DFT results

* TlPb2NpCl8 (Pmmm): r²SCAN+rVV10 electron effective mass me* along the a direction 11 mₑ, electron mass parallel to the b-axis 24 mₑ
* BaIBr (Pnma): r²SCAN+rVV10 electron mass parallel to the b-axis 0.51 mₑ, electron effective mass me* along the a direction 0.52 mₑ, effective electron mass in the c direction 0.60 mₑ
* MnCr2O8 (P-3): r²SCAN+U+rVV10 in-plane electron effective mass m*ab 4.8 mₑ, effective electron mass in the c direction 19 mₑ
* C4H6AuClN2 (P-1): r²SCAN+rVV10 electron effective mass me* at 11° to [110] 4.4 mₑ, electron effective mass me* at 25° to [1−1−1] 5.2 mₑ, electron effective mass me* at 18° to [1−11] 8.0 mₑ
* BaSrAg2H6 (C2/c): DFT-r2SCAN electron mass parallel to the b-axis 0.39 mₑ, electron effective mass me* at 18° to [101] 0.59 mₑ, electron effective mass me* at 2° to [10−1] 1.2 mₑ
* Cu2FeBr4 (I-42m): r²SCAN+U+rVV10 in-plane electron effective mass m*ab 24 mₑ
* ilmenite-type MgSnO3 (R-3): DFT-r2SCAN in-plane electron effective mass m*ab 0.32 mₑ, effective electron mass in the c direction 0.34 mₑ
* ZrSnBr6 (C2/m): r²SCAN+rVV10 electron effective mass me* at 2° to [101] 0.55 mₑ, electron effective mass me* at 3° to [10−1] 5.5 mₑ, electron mass parallel to the b-axis 8.6 mₑ
* Na3Th2PuN6 (C2/m): DFT-r2SCAN electron effective mass me* at 4° to [101] 1.9 mₑ, electron mass parallel to the b-axis 2.3 mₑ, electron effective mass me* at 6° to [10−1] 4.6 mₑ
* C14H12ClNO2S (P-1): r²SCAN+rVV10 me* (5° from [100]) 1.6 mₑ, electron effective mass at 6° from the normal to the ac plane 3.0 mₑ, electron effective mass along a direction 2° from the reciprocal axis c* 19 mₑ
* CaMg2N2 (P-3m1): DFT-r2SCAN in-plane electron effective mass m*ab 0.29 mₑ, effective electron mass in the c direction 0.22 mₑ
* CsMnF4·2H2O (C2/c): r²SCAN+U electron effective mass me* along the a direction 13 mₑ, electron mass parallel to the b-axis 32 mₑ
* RbSbOSe (Cc): r²SCAN+rVV10 electron mass 5° off the c-axis 0.43 mₑ, electron mass parallel to the b-axis 0.91 mₑ, effective electron mass at 5° to the a* axis 2.5 mₑ
* Li2CrTi2S6 (C2/m): DFT-r2SCAN me* (2° from [100]) 0.74 mₑ, electron mass parallel to the b-axis 2.6 mₑ, electron effective mass along a direction 2° from the reciprocal axis c* 5.2 mₑ
* Ba2YInS5 (Cmc2_1): r²SCAN+rVV10 electron effective mass me* along the a direction 0.22 mₑ, effective electron mass in the c direction 0.39 mₑ, electron mass parallel to the b-axis 0.65 mₑ
* C19H15BrO3 (P-1): r²SCAN+rVV10 effective electron mass at 7° to the a* axis 2.2 mₑ, electron effective mass me* at 7° to [01−1] 13 mₑ, electron effective mass me* at 6° to [011] 15 mₑ
* BaCu(PO4)F (P2_12_12_1): DFT-r2SCAN electron mass parallel to the b-axis 8.3 mₑ
* LiCaUS4 (Imma): r²SCAN+rVV10 electron effective mass me* along the a direction 20 mₑ, effective electron mass in the c direction 28 mₑ
* K2C2O4 (Pbam): DFT-r2SCAN effective electron mass in the c direction 1.1 mₑ, electron effective mass me* along the a direction 1.6 mₑ, electron mass parallel to the b-axis 2.5 mₑ
* Pb5Ga3F19 (I4cm): DFT-r2SCAN in-plane electron effective mass m*ab 1.6 mₑ, effective electron mass in the c direction 1.1 mₑ
* RbNa2Cd2F7 (I4/mmm): DFT-r2SCAN in-plane electron effective mass m*ab 0.49 mₑ, effective electron mass in the c direction 0.54 mₑ
* C8H8ClNO (Cc): r²SCAN+rVV10 electron mass parallel to the b-axis 3.9 mₑ, electron effective mass me* at 10° to [10−1] 4.1 mₑ, electron effective mass me* at 21° to [101] 12 mₑ
* KZrCl14 (P1): r²SCAN+rVV10 effective electron mass at 10° to the a* axis 21 mₑ, effective electron mass along a direction 19° from [010] 35 mₑ
* Ag2AlSbSe4 (P1): r²SCAN+rVV10 electron effective mass me* at 21° to [1−10] 0.37 mₑ, electron effective mass me* at 12° to [110] 0.73 mₑ, electron effective mass along a direction 12° from the reciprocal axis c* 2.1 mₑ
* C5H10F2N2 (C2/c): r²SCAN+rVV10 electron effective mass me* at 9° to [10−1] 0.99 mₑ, electron effective mass me* at 8° to [101] 3.7 mₑ, electron mass parallel to the b-axis 5.9 mₑ
* YAgSn2Se4 (P2/m): r²SCAN+rVV10 electron mass parallel to the b-axis 0.20 mₑ, electron effective mass me* at 14° to [101] 0.75 mₑ, electron effective mass me* at 12° to [10−1] 3.0 mₑ
* CsNaPdAs2 (Cmcm): r²SCAN+rVV10 electron effective mass me* along the a direction 0.60 mₑ, effective electron mass in the c direction 0.95 mₑ, electron mass parallel to the b-axis 1.9 mₑ
* Cs2Cu3IrF12 (R-3m): DFT-r2SCAN in-plane electron effective mass m*ab 19 mₑ, effective electron mass in the c direction 5.6 mₑ
* CsCrAs2O7 (P2_1/c): r²SCAN+U effective electron mass in the c direction 1.8 mₑ, electron mass parallel to the b-axis 7.6 mₑ
* Na3PaSn2S6 (C2/m): DFT-r2SCAN me* (19° from [100]) 46 mₑ
* MgCr2V2S8 (Imm2): DFT-r2SCAN electron effective mass me* along the a direction 2.3 mₑ, effective electron mass in the c direction 3.1 mₑ, electron mass parallel to the b-axis 8.9 mₑ
* In2VBr4 (Pbam): r²SCAN+U+rVV10 effective electron mass in the c direction 0.22 mₑ, electron effective mass me* along the a direction 0.64 mₑ, electron mass parallel to the b-axis 1.6 mₑ